At the r²SCAN level, CuCo5 [Cmmm, orthorhombic] (biaxially strained by +0.75% in the (100) plane) shows a maximum first-shell Co–neighbour separation r_max of 2.553 Å and a strain perpendicular to the (100) plane of -0.863 %.

At the r²SCAN level, FeCo3Ni4 [Immm, orthorhombic] (biaxially strained by -0.8% in the (100) plane) shows a maximum first-shell Co–neighbour separation r_max of 2.498 Å and a strain perpendicular to the (100) plane of 0.995 %.

According to r²SCAN, CoGe2 [Cmce, orthorhombic] (-1% uniaxial deformation along [100]) has a maximum first-shell Co–neighbour separation r_max of 2.505 Å and an average transverse strain of 0.265 %.

At the r²SCAN level, Co6CuAg [Pmm2] (at 7.5 GPa) shows a maximum first-shell Co–neighbour separation r_max of 2.737 Å and a ΔV/V of -3.759 %.

According to r²SCAN, Co6Sn5Al [Cmmm, orthorhombic] has a maximum first-shell Co–neighbour separation r_max of 3.163 Å.

At the r²SCAN level, CoNiCu4Al4 [Cm, monoclinic] (+0.5% uniaxial deformation along [001]) shows a maximum first-shell Co–neighbour separation r_max of 2.730 Å and an average transverse strain of -0.142 %.

According to PBEsol, Ca2Co2N3 [C2/m, monoclinic] (external pressure of 20 GPa) has a maximum first-shell Co–neighbour separation r_max of 1.928 Å and a ΔV/V of -11.41 %.

At the PBEsol level, FeCo6Pt7 [C2/m, monoclinic] (biaxially strained by +2% in the (001) plane) shows a maximum first-shell Co–neighbour separation r_max of 2.683 Å and a strain perpendicular to the (001) plane of -1.737 %.

At the PBEsol level, CoPt2Ni8 [C2/m] (-0.5% biaxial strain in the (010) plane) shows a maximum first-shell Co–neighbour separation r_max of 2.503 Å and a strain perpendicular to the (010) plane of 0.607 %.

According to r²SCAN, MoIr2Co [Cmcm, orthorhombic] has a maximum first-shell Co–neighbour separation r_max of 2.706 Å.

According to r²SCAN, CoNi3Si8 [Cmmm, orthorhombic] (biaxially strained by +1.5% in the (010) plane) has a maximum first-shell Co–neighbour separation r_max of 2.311 Å and a strain perpendicular to the (010) plane of -1.693 %.

According to r2SCAN+rVV10, Mn2CoS2O4 [Cm] (+1.6% uniaxial strain along [010]) has a maximum first-shell Co–neighbour separation r_max of 1.905 Å and an average transverse strain of -0.506 %.

According to r2SCAN+rVV10, C14H12CoN2O10 [P-1, triclinic] (external pressure of 4 GPa) has a maximum first-shell Co–neighbour separation r_max of 2.074 Å and a ΔV/V of -12.12 %.

At the r²SCAN level, NbCo6Ti5 [Cmmm, orthorhombic] shows a maximum first-shell Co–neighbour separation r_max of 3.096 Å.

According to PBEsol, Mn3Co5 [Pmm2, orthorhombic] (biaxially strained by +1.5% in the (001) plane) has a maximum first-shell Co–neighbour separation r_max of 2.456 Å and a strain perpendicular to the (001) plane of -0.893 %.

At the r²SCAN level, CoNiAl2 [Pmma, orthorhombic] shows a maximum first-shell Co–neighbour separation r_max of 2.461 Å.

According to r²SCAN, Cr4CoNiB4 [Pmmm] (+2% biaxial strain in the (100) plane) has a maximum first-shell Co–neighbour separation r_max of 1.998 Å and a strain perpendicular to the (100) plane of -1.739 %.

According to r²SCAN, HfCoGa2 [Cmcm, orthorhombic] (biaxially strained by -1% in the (100) plane) has a maximum first-shell Co–neighbour separation r_max of 2.875 Å and a strain perpendicular to the (100) plane of 0.940 %.

According to PBEsol, CoPdNi [Imm2, orthorhombic] (biaxially strained by -0.8% in the (001) plane) has a maximum first-shell Co–neighbour separation r_max of 2.766 Å and a strain perpendicular to the (001) plane of 0.788 %.

At the r²SCAN level, CoNiAgSb4 [C2/m, monoclinic] (biaxially strained by -1% in the (010) plane) shows a maximum first-shell Co–neighbour separation r_max of 2.816 Å.

At the r²SCAN level, Sc2CoGaGe [C2/m, monoclinic] (-1.5% uniaxial deformation along [100]) shows a maximum first-shell Co–neighbour separation r_max of 2.524 Å and an average transverse strain of 0.440 %.

At the PBEsol level, Ir3Co4 [Immm, orthorhombic] (external pressure of 6 GPa) shows a maximum first-shell Co–neighbour separation r_max of 2.592 Å and a ΔV/V of -1.906 %.

According to r2SCAN+rVV10, C16Co3CrNO14 [P2_1/m, monoclinic] (external pressure of 6 GPa) has a maximum first-shell Co–neighbour separation r_max of 1.867 Å and a ΔV/V of -19.76 %.

According to r²SCAN, Ru3Ir4Co [Amm2, orthorhombic] (+1.5% uniaxial deformation along [100]) has a maximum first-shell Co–neighbour separation r_max of 2.680 Å and an average transverse strain of -0.424 %.

According to PBEsol, CoPt6Fe5 [Cmmm, orthorhombic] (external pressure of 7.5 GPa) has a maximum first-shell Co–neighbour separation r_max of 2.629 Å and a ΔV/V of -2.854 %.

At the PBEsol level, FeCoB2 [Amm2, orthorhombic] (biaxially strained by +2% in the (100) plane) shows a maximum first-shell Co–neighbour separation r_max of 2.147 Å and a strain perpendicular to the (100) plane of -2.108 %.

At the PBEsol level, IrCo3 [Imm2, orthorhombic] (biaxially strained by +0.8% in the (001) plane) shows a maximum first-shell Co–neighbour separation r_max of 2.593 Å and a strain perpendicular to the (001) plane of -0.562 %.